Within BEEF-vdW, a (001) surface slab of Zr3Se4 (about 12 Å thick) is found to have a near-Fermi-level density of states (DOS, window half-width ≈ 0.2 eV) of 0.399 states/eV per atom.